When TlCuSe (space group Cmcm) is calculated with r2SCAN+rVV10, the formation energy per atom is -0.2 eV/atom. Measurements on TlCuSe (P4/nmm) find a formation enthalpy of -80.5 kJ/mol (298 K, EMF).
When Br4 F2 Hf1 Sc1 (space group Cmmm) is calculated with r2SCAN+rVV10, the formation energy per atom is -2.5 eV/atom.
When Li3AgF5 (space group R-3c) is calculated with r2SCAN, the largest local moment is 0.44 μ_B, the volume magnetization μ0M is 0.00 T and the min(E_non-FM) − EFM is -31.3 meV per magnetic atom.
When Li2 Mn1 N4 Sr2 (space group C2/c) is calculated with r2SCAN, the crystal density is 4.26 g/cm3, the energy above the convex hull of competing phases is 32 meV/atom, the cohesive energy of the solid is 4.01 eV/atom and the DOS(EF) is 0.22 per eV per atom.
When Co3 Fe11 Zn2 (space group Pm-3m) is calculated with r2SCAN, the formation energy per atom is -0.1 eV/atom.
When F3 Li1 Mn1 (space group Fddd) is calculated with r2SCAN, the largest local moment is 4.21 μ_B, the volume magnetization μ0M is 0.00 T and the min(E_non-FM) − EFM is -5 meV per magnetic atom.
When Cl3 Ga1 Si1 (space group P2/m) is calculated with r2SCAN+rVV10, the net magnetization is 0.0 μB/atom.
When Si4BiAs3 (space group P-3m1) is calculated with r2SCAN+rVV10, the crystal density is 4.58 g/cm3, the energy above the convex hull of competing phases is 101 meV/atom and the cohesive energy of the solid is 3.86 eV/atom.